Simulation summary

crystal & space group & system & method & remark & highest zone-center phonon [cm⁻¹] \\
\hline
tetragonal Mn3MoRu2 & P4/mmm, no. 123 & - & DFT-r2SCAN & doubtful; without LO-TO splitting & 265 \\
BaZnGe & P63/mmc & +2.4% biaxial strain in the (0001) plane & DFT-HSE06 & without LO-TO splitting & 172 \\
trigonal CaInVF6 & P312, no. 149 & under uniaxial strain of -1.5% in the [0001] direction & DFT-PBEsol & without LO-TO splitting & 491 \\
Ti5Sn & Cmmm & - & DFT-HSE06 & without LO-TO splitting & 300 \\
tetragonal CuInGa4S8 & P-42m, no. 111 & - & DFT-r2SCAN & without LO-TO splitting & 384 \\
orthorhombic NiAg5 & Cmmm, no. 65 & - & MACE-MPA-0 (machine-learned potential) & without LO-TO splitting & 162 \\
rhombohedral ordered Sn0.4Ge0.6S0.2Se0.8 & R3m, no. 160 & - & DFT-r2SCAN & doubtful: it relaxed to a cell whose proportions differ from the given one's by over 8%; without LO-TO splitting & 247 \\
tetragonal MgLiCuSnS4 & I-4, no. 82 & +2% isotropic strain within the (001) plane & DFT-HSE06 & without LO-TO splitting & 367 \\